First-principles data

NaLiTeO4 in No. 82 (uniaxially strained by +1.6% along [110]) was studied in B3LYP (remark: without LO-TO splitting), where its highest phonon wavenumber at q = 0 (without LO–TO splitting) equals 786 1/cm.
CrB4 in No. 71 (biaxial ε_∥ = +1.6%, (001) plane) was studied in HSE06 hybrid DFT (remark: without LO-TO splitting), where its highest phonon wavenumber at q = 0 (without LO–TO splitting) equals 985 1/cm.